Calculated properties

formula	method	remark	result	experiment
hexagonal Ta$_{2}$AlC(0001)/cubic CaS(100) interface	r2SCAN+rVV10 with HSE06 band edges	this method failed a lab check: a barrier's change between two metals on one substrate	n-type Schottky barrier 0.198 eV; p-type Schottky barrier 3.20 eV	-
fcc Pt(111)/trigonal SnSe$_{2}$(0001) interface	r2SCAN+rVV10 with HSE06 band edges	this method failed a lab check: a barrier's change between two metals on one substrate	n-type Schottky barrier 0.149 eV; p-type Schottky barrier 1.12 eV	-
hexagonal ZrB$_{2}$(0001)/trigonal SrZn$_{2}$P$_{2}$(0001) interface	r2SCAN+rVV10 with HSE06 band edges	this method failed a lab check: a barrier's change between two metals on one substrate	n-type Schottky barrier 0.559 eV; p-type Schottky barrier 0.886 eV	-
NiAs-type RhTe(10$\bar{1}$0)/chalcopyrite AgAlTe$_{2}$(101) interface	r2SCAN+rVV10 with HSE06 band edges	this method failed a lab check: a barrier's change between two metals on one substrate	n-type Schottky barrier 1.14 eV; p-type Schottky barrier 0.823 eV	-
hexagonal Co(0001)/trigonal Li$_{2}$CeN$_{2}$(0001) interface	r2SCAN+rVV10 with HSE06 band edges	this method failed a lab check: a barrier's change between two metals on one substrate	n-type Schottky barrier 2.23 eV; p-type Schottky barrier 0.447 eV	-
a-Al$_{0.6}$Nb$_{0.4}$O$_{1.9}$/GaN	r2SCAN with hybrid band edges	a learned potential made the glass; this method failed a lab check: barrier for electrons	conduction band discontinuity (Al$_{0.6}$Nb$_{0.4}$O$_{1.9}$ minus GaN) 1.51 eV	-
hexagonal ScB$_{2}$(11$\bar{2}$0)/TiO$_{2}$(112) [I4$_{1}$/amd] interface	r2SCAN+rVV10 with HSE06 band edges	this method failed a lab check: a barrier's change between two metals on one substrate	n-type Schottky barrier 0.143 eV; p-type Schottky barrier 3.45 eV	-
fcc Cu(100)/trigonal Cs$_{2}$PtC$_{2}$(11$\bar{2}$0) interface	r2SCAN+rVV10 with HSE06 band edges	this method failed a lab check: a barrier's change between two metals on one substrate	n-type Schottky barrier 0.593 eV; p-type Schottky barrier 0.921 eV	-
P4/mcc TaTe4(100) on Pnma SrZnO2(101)	r2SCAN+rVV10 with HSE06 band edges	this method failed a lab check: a barrier's change between two metals on one substrate	n-type Schottky barrier 2.83 eV; p-type Schottky barrier 1.03 eV	-
fluorite-type PrH$_{2}$(111)/rhombohedral KNdTe$_{2}$(0001) interface, lattice match 2	r2SCAN+rVV10 with HSE06 band edges	this method failed a lab check: a barrier's change between two metals on one substrate; 4f levels left out	n-type Schottky barrier 1.33 eV; p-type Schottky barrier 0.263 eV	-
film of Ga on InP(001)	r2SCAN with HSE06 band edges	this method failed a lab check: a barrier's change between two contacts on one III–V crystal; this method failed a lab check: a barrier's change between two nitrides or other such compounds on Si or Ge	n-type Schottky barrier 0.389 eV; p-type Schottky barrier 0.947 eV	Ga on InP: Schottky barrier for electrons = 0.6 eV (single crystal, (110) face, n-type, clean UHV-cleaved surface, I-V)
tetragonal Ti$_{4}$O$_{5}$(100)/tetragonal Ba$_{3}$In$_{2}$O$_{6}$(001) interface	r2SCAN+rVV10 with HSE06 band edges	this method failed a lab check: a barrier's change between two metals on one substrate	n-type Schottky barrier -0.407 eV; p-type Schottky barrier 2.52 eV	-
δ-Ni$_{2}$Si(001)/SiC(110) [F$\bar{4}$3m] interface	r2SCAN+rVV10 with HSE06 band edges	this method failed a lab check: a barrier's change between two metals on one substrate	n-type Schottky barrier 0.762 eV; p-type Schottky barrier 1.46 eV	Ni2Si on SiC (4H): Schottky barrier for electrons = 1.6 eV (film, n-type epilayer, approximate value), Schottky barrier for holes = 0.75 eV (Al-implanted p-type, 1e20 cm-3, annealed ohmic contact, thermionic field emission analysis, contact resistivity vs temperature)
cubic LuPd(110)/cubic TlBr(110) interface	r2SCAN+rVV10 with HSE06 band edges	this method failed a lab check: a barrier's change between two metals on one substrate	n-type Schottky barrier -0.364 eV; p-type Schottky barrier 2.21 eV	-
cubic MgAu(100)/monoclinic Sc$_{2}$Si$_{2}$O$_{7}$(110) interface	r2SCAN+rVV10 with HSE06 band edges	this method failed a lab check: a barrier's change between two metals on one substrate	n-type Schottky barrier 0.680 eV; p-type Schottky barrier 5.71 eV	-
fcc Ag(100)/cubic GaN(100) interface	r2SCAN+rVV10 with HSE06 band edges	this method failed a lab check: a barrier's change between two metals on one substrate	n-type Schottky barrier 0.959 eV; p-type Schottky barrier 2.05 eV	Ag on GaN: Schottky barrier for electrons = 0.89 eV ((0001) face, n-type, laterally homogeneous barrier, extrapolated to ideality factor near 1, current-voltage)